GGA-PBEsol run on R8 Si (space group R-3), neutral Si vacancy (site 2 of 2), 32-atom cell, from the pure elements (remark: doubtful: it includes the strain energy of another functional's geometry) finished: formation energy = 2.74 eV
AM05 run on rhombohedral Cu1 Ga1 S1 Te1 (space group R3m), (112̄0) face, 7.9 Å slab finished: electron affinity = 3.88 eV